Calculated properties

K$_{2}$HgO$_{2}$ [I4/mmm]
functional: r2SCAN
field gradient Vzz (K): 2.56 ×10²¹ V/m²
field gradient's asymmetry (K): 0.00
quadrupole coupling size (K): 3.73 MHz
highest NQR line (K): 1.86 MHz
field gradient Vzz (O): 14.3 ×10²¹ V/m²
field gradient's asymmetry (O): 0.00

Mn$_{4}$CoRu$_{3}$ [P4/mmm]
functional: r2SCAN
field gradient Vzz (Co): 0.61 ×10²¹ V/m²
field gradient's asymmetry (Co): 0.00
quadrupole coupling size (Co): 6.17 MHz
highest NQR line (Co): 1.32 MHz

Y$_{8}$SnAs$_{3}$Te$_{4}$ [R-3m]
functional: r²SCAN+rVV10
field gradient Vzz (Sn): 1.41 ×10²¹ V/m²
field gradient's asymmetry (Sn): 0.00
field gradient Vzz (As): -1.28 ×10²¹ V/m²
field gradient's asymmetry (As): 0.53
quadrupole coupling size (As): 9.62 MHz
highest NQR line (As): 5.04 MHz

Ba$_{2}$Zn$_{5}$Al$_{3}$ [P-4m2]
functional: r2SCAN
field gradient Vzz (Ba): 2.16 ×10²¹ V/m²
field gradient's asymmetry (Ba): 0.34
quadrupole coupling size (Ba): 12.3 MHz
highest NQR line (Ba): 6.27 MHz

Sc$_{3}$CoNi$_{8}$ [R3m]
functional: r2SCAN
field gradient Vzz (Co): 0.30 ×10²¹ V/m²
field gradient's asymmetry (Co): 0.00
quadrupole coupling size (Co): 3.01 MHz
highest NQR line (Co): 0.644 MHz

EuGaTeO6 [P312]
functional: r2SCAN
field gradient Vzz (Ga): 1.80 ×10²¹ V/m²
field gradient's asymmetry (Ga): 0.03
quadrupole coupling size (Ga): 7.46 MHz
highest NQR line (Ga): 3.73 MHz
field gradient Vzz (Te): 2.24 ×10²¹ V/m²
field gradient's asymmetry (Te): 0.18

Bi$_{2}$InO$_{5}$ [Pnma]
functional: r2SCAN
field gradient Vzz (In): 4.71 ×10²¹ V/m²
field gradient's asymmetry (In): 0.68
quadrupole coupling size (In): 87.9 MHz
highest NQR line (In): 14.1 MHz

CaThGa$_{3}$ [Cmcm]
functional: r2SCAN
field gradient Vzz (Ca): 0.86 ×10²¹ V/m²
field gradient's asymmetry (Ca): 0.81
quadrupole coupling size (Ca): 0.849 MHz
highest NQR line (Ca): 0.169 MHz
field gradient Vzz (Th): -8.52 ×10²¹ V/m²
field gradient's asymmetry (Th): 0.70